Computed values

1. monoclinic BiSbSeTe2 (P2/m, monoclinic), freestanding sheet, 2-layer: r2SCAN electron affinity 4.44 eV
2. tetragonal tin monoxide, freestanding sheet, 1 monolayer: LDA electron affinity 2.68 eV [experimental value: SnO (P4/nmm): electron affinity 3.8 eV (printed film about 4 nm thick, UPS)]
3. 1T-tin diselenide, freestanding sheet, 4-layer: HSE06@PBE electron affinity 5.12 eV [experimental value: SnSe2 (P-3m1): electron affinity 5.18 eV (n-type)]
4. monoclinic In3GaAs2Sb2 (010) surface (Cm, monoclinic), film thickness 11.0 Å: HSE06 electron affinity 3.98 eV
5. trigonal Ga3AlN4 (11-20) surface (P3m1, trigonal), film thickness 6.3 Å: PBEsol electron affinity 3.89 eV
6. AgCuI2 (P21/m), sheet, 2 layers: HSEsol electron affinity 3.32 eV
7. trigonal SnSi3 (11-20) surface (P3m1, trigonal), d_slab = 4.1 Å, hydrogen termination: HSE06 electron affinity 2.53 eV
8. rhombohedral cesium dichloroiodide (11-20) surface (R-3m, rhombohedral), film thickness 15.0 Å: PBEsol electron affinity 3.60 eV
9. monoclinic SnGeBi4Te8 (C2/m, monoclinic), freestanding sheet, 2-layer: r2SCAN+rVV10 electron affinity 4.39 eV
10. tetragonal BaCdPF (100) surface (P4/nmm, tetragonal), film thickness 8.7 Å: r2SCAN+D3(BJ) electron affinity 2.27 eV
11. MgZn3S3Se (R3m), (11-20) surface, 9.9 Å film: PBE electron affinity 3.61 eV
12. SnZnSSe (R3m), sheet, 3 layers: rev-vdW-DF2 (remark: doubtful) electron affinity 4.20 eV
13. monoclinic Hf3Zr2S10 (C2/m, monoclinic), freestanding sheet, 2-layer: PBE+D3(BJ) electron affinity 5.31 eV
14. AlIn4GaSe6, freestanding sheet: PBEsol (remark: doubtful) electron affinity 4.43 eV
15. KO3Cl phase II (11-20) surface, film thickness 8.6 Å: r2SCAN electron affinity 0.80 eV
16. monoclinic Sn2GeSe6 (C2/m, monoclinic), freestanding sheet, 1 monolayer: PBE+D3(BJ) electron affinity 5.41 eV
17. zinc fluoride, (001) slab, t ≈ 8 Å, outermost Zn atoms replaced with Mg: PBEsol electron affinity 2.96 eV
18. BaH2 (Pnma), (100) surface, 16.6 Å film: vdW-DF-cx electron affinity 1.64 eV
19. xenotime-type scandium phosphate (110) surface, film thickness 9.3 Å: RPBE electron affinity 3.42 eV
20. W4TeS7, freestanding sheet: HSE06 (remark: doubtful: the step to a band edge, which was taken from another method's bands, may not hold here) electron affinity 5.48 eV
21. trigonal HfZr2S6 (10-10) surface (P-3m1, trigonal), film thickness 8.1 Å: rVV10 electron affinity 5.26 eV
22. Ga2TeS, sheet: PBE (remark: doubtful) electron affinity 3.98 eV
23. orthorhombic lanthanum lutetium oxide (001) surface (Pnma, orthorhombic), film thickness 8.7 Å: PBE electron affinity 2.01 eV
24. HfSiO4 (I41/amd), (110) surface, 6.9 Å film: LDA electron affinity 3.85 eV
25. InGa2P2As, (100) slab, thickness t ≈ 8 Å (ordered-cell indices), Sb substitution at the outermost As sites: HSE06@PBE electron affinity 3.56 eV
26. rhombohedral WSSe (R3m, rhombohedral), freestanding sheet, 2-layer: PBE0@PBE (remark: doubtful) electron affinity 2.68 eV
27. wurtzite CdSe (P63mc), (10-10) surface, 18.7 Å film: optB88-vdW electron affinity 4.97 eV [experimental value: CdSe (hexagonal, P63mc): electron affinity 4.95 eV]
28. monoclinic hafnium oxide (010) surface (P2_1/c, monoclinic), film thickness 5.2 Å: PBE electron affinity 1.99 eV [experimental value: HfO2 (phase not stated): electron affinity 2.5 eV]
29. HfFeSe (F-43m), (110) surface, 4.1 Å film: PBE (remark: doubtful) electron affinity 3.51 eV
30. hexagonal cadmium telluride (10-10) surface, film thickness 15.9 Å: PBE0@PBE electron affinity 3.63 eV [experimental value: CdTe (F-43m): electron affinity 4.28 eV (p-type)]
31. indium monosulfide, freestanding sheet: optB86b-vdW electron affinity 4.73 eV
32. tetragonal Ga4AlN5 (100) surface (I-4, tetragonal), film thickness 14.1 Å: PBE electron affinity 5.39 eV